Calculated properties

SiMe3(OMe) adsorbed on bare α-Al2O3(0001), coverage 0.73 per nm², intact by r2SCAN+rVV10 (remark: at best metastable, as a reacted form is lower in r2SCAN+rVV10) => shortest O-Al bond length between adsorbate and surface 1.88 angstrom, largest Si-O bond length change, adsorbed minus free molecule 0.078 angstrom, largest C-O bond length change, adsorbed minus free molecule 0.048 angstrom, largest Si-C bond length change, adsorbed minus free molecule -0.020 angstrom
H2O adsorbed on the clean NiAl(110) surface, molecularly adsorbed at 1.08 per nm² by vdW-DF2 => shortest O-Al bond length between adsorbate and surface 2.15 angstrom